{"formula": "magnesium platinum silicide (Mg4PtSi2)", "sg": "R-3m", "xc": "optB88-vdW", "remark": "doubtful: it includes the strain energy of another functional's geometry", "enthalpy of formation [eV per atom]": -0.4}
{"formula": "AgAuIn2Te8", "sg": "P-1", "xc": "optB88-vdW", "remark": "doubtful: it includes the strain energy of another functional's geometry", "enthalpy of formation [eV per atom]": -0.1}
{"formula": "PdCr2Te4", "sg": "I41/amd", "case": "Ti substituting for Cr, 1 in 8", "xc": "BLYP", "remark": "doubtful: it includes the strain energy of another functional's geometry", "substitutional energy [eV]": -1.3}
{"formula": "molybdenum ditelluride (MoTe2)", "case": "two-dimensional (2D) nanosheet", "xc": "optB86b-vdW", "electron affinity (EA) [eV]": 3.9}
{"formula": "Ti3O4", "sg": "I4/mmm", "case": "N substituting for O (4-fold site), 1 in 20", "xc": "r2SCAN", "mean density of states in a window of roughly ±0.4 eV centred on EF [states/eV per atom]": 0.331}
{"formula": "La6PtSe3S2", "sg": "P-1", "case": "neutral vacancy on the selenium sublattice (VSe) (site 2 of 2), 36-atom cell", "xc": "HSE06", "mean density of states in a window of roughly ±0.4 eV centred on EF [states/eV per atom]": 0.493}
{"formula": "beta-Ti3Au", "sg": "Pm-3n", "case": "Mo substituting for Au, 12.5% Mo", "xc": "HSE12s", "mean density of states in a window of roughly ±0.4 eV centred on EF [states/eV per atom]": 0.837}
{"formula": "lanthanum rhodium selenide (La3RhSe2)", "sg": "I4/mmm", "xc": "PET-MAD-S 1.6 (machine-learned potential)", "remark": "without LO-TO splitting", "highest phonon wavenumber at q = 0 (without LO–TO splitting) [cm⁻¹]": 156}
{"formula": "Y2C3N6", "sg": "R-3c", "case": "titanium substitutional on yttrium (TiY), 1 in 8", "xc": "r2SCAN", "remark": "doubtful: the run may have ended in a false, metastable or unconverged electronic or spin state", "calculated largest energy gap near the Fermi level [eV]": 2.700, "calculated electronic gap between occupied and empty levels [eV]": 0.000}
{"formula": "scandium gallium antimonide (Sc10Ga3Sb3)", "sg": "P-62m", "case": "neutral antisite scandium on the gallium sublattice (ScGa), 32-atom cell", "xc": "r2SCAN", "avg. 1NN radial relaxation around the defect (+ outward, − inward) [angstrom]": 0.048, "largest atomic shift in the host crystal [angstrom]": 0.371}
{"formula": "IrPt2", "sg": "P-3m1", "case": "(10-10) surface, 16.7 Å film", "xc": "r2SCAN+SOC", "workfunction [eV]": 5.5}
{"formula": "intermetallic Ru3CoAl4", "sg": "P4/mmm", "xc": "rVV10", "mean density of states in a window of roughly ±0.4 eV centred on EF [states/eV per atom]": 0.702}
{"formula": "Hf4Se7Te", "sg": "P3m1", "xc": "r2SCAN+D3(BJ)", "remark": "doubtful: the average over energy may be far from the value at the Fermi level itself, and can even change the other way", "mean density of states in a window of roughly ±0.4 eV centred on EF [states/eV per atom]": 0.153}
{"formula": "intermetallic VCoPtPd", "sg": "I-4m2", "case": "(100) facet, 3.7 Å film", "xc": "PBEsol+SOC", "remark": "doubtful: the run may have ended in a false, metastable or unconverged electronic or spin state", "net magnetization [μ_B/atom]": 0.0}
{"formula": "Ga6Al2N5P3", "sg": "Pm", "case": "neutral vacancy on the gallium sublattice (VGa) (site 6 of 6), 32-atom cell, from the pure elements", "xc": "r2SCAN", "remark": "doubtful", "formation energy E_f [eV]": 3.3}
{"formula": "zinc metagermanate (ZnGeO3)", "sg": "Pnma", "case": "bismuth substitutional on germanium (BiGe), 1 in 8", "xc": "HLE17", "largest local magnetic moment (spin contribution) [μ_B]": 0.158}
{"formula": "SrHOI", "sg": "P6_3mc", "case": "(11-20) facet, 8.4 Å film", "xc": "HSE06", "calculated Eg^dir [eV]": 4.728}
{"formula": "intermetallic TiV5", "sg": "Cmmm", "case": "(100) facet, 6.4 Å film", "xc": "TM", "workfunction [eV]": 4.9}
{"formula": "calcium gallium oxide (CaGa4O7)", "sg": "C2/c", "case": "palladium substitutional on gallium (PdGa) (site 1 of 2), 12.5% Pd", "xc": "r2SCAN0", "calculated largest energy gap near the Fermi level [eV]": 3.885, "calculated electronic gap between occupied and empty levels [eV]": 3.885, "net magnetic moment of the simulation cell (spin only) [μ_B]": 1, "largest local magnetic moment (spin contribution) [μ_B]": 0.566}
{"formula": "magnesium manganese silicide (MgMnSi)", "sg": "P4/nmm", "xc": "HSE06", "mean density of states in a window of roughly ±0.2 eV centred on EF [states/eV per atom]": 0.300, "degree of spin polarisation around EF [%]": 12.01}
{"formula": "intermetallic TiCuAl6", "sg": "Cmmm", "case": "neutral vacancy on the titanium sublattice (VTi), 32-atom cell, from the pure elements", "xc": "HSE06", "remark": "doubtful: it includes the strain energy of another functional's geometry", "formation energy E_f [eV]": 2.7}
{"formula": "CdZn3S2Te2", "sg": "P3m1", "case": "(11-20) facet, 4.1 Å film", "xc": "PBEsol", "electron affinity (EA) [eV]": 3.3}
{"formula": "calcium manganese iodide (Ca2MnI6)", "sg": "P-31m", "xc": "rVV10", "enthalpy of formation [eV per atom]": -1.6}
{"formula": "CdZnSSe", "sg": "Pm", "case": "(010) facet, 18.1 Å film", "xc": "vdW-DF-cx", "remark": "doubtful: it includes the strain energy of another functional's geometry", "surface energy [J/m²]": 0.5}
{"formula": "ruthenium boride (Ru2B3)", "sg": "P6_3/mmc", "case": "palladium substitutional on ruthenium (PdRu), 3.57% Pd", "xc": "r2SCAN", "mean density of states in a window of roughly ±0.4 eV centred on EF [states/eV per atom]": 0.212}
{"formula": "strontium niobium nitride (Sr2NbN3)", "sg": "C2/c", "case": "phosphorus substitutional on nitrogen (PN) (site 3 of 4), 1 in 12", "xc": "HSE06", "calculated largest energy gap near the Fermi level [eV]": 2.862, "calculated electronic gap between occupied and empty levels [eV]": 2.862}
{"formula": "beryllium zinc sulfide (BeZnS2)", "sg": "Pna2_1", "case": "(100) facet, 15.5 Å film", "xc": "PBEsol", "electron affinity (EA) [eV]": 3.0}
{"formula": "intermetallic Ag7Cu2", "sg": "C2/m", "xc": "r2SCAN", "mean density of states in a window of roughly ±0.2 eV centred on EF [states/eV per atom]": 0.258}
{"formula": "tantalum niobium carbide (Ta5Nb3C8)", "sg": "P4/mmm", "case": "lead substitutional on tantalum (PbTa) (site 2 of 2), 1 in 10", "xc": "r2SCAN+SOC", "substitutional energy [eV]": 8.1}
{"formula": "rubidium nickel sulfide (Rb2Ni3S4)", "sg": "Fmmm", "case": "(110) facet, 5.0 Å film", "xc": "r2SCAN", "electron affinity (EA) [eV]": 2.9}
{"formula": "Ga7AlP8", "sg": "R3m", "case": "Si substituting for Ga (site 1 of 7), 1 in 21", "xc": "HSE06", "remark": "doubtful: the cell isn't fully relaxed", "calculated largest energy gap near the Fermi level [eV]": 2.051, "calculated electronic gap between occupied and empty levels [eV]": 0.000}
{"formula": "SiBiTe3", "sg": "P-31m", "case": "two-dimensional (2D) nanosheet, 2 layers", "xc": "r2SCAN+rVV10", "hole conductivity effective mass (directional harmonic mean) [m₀]": 0.658}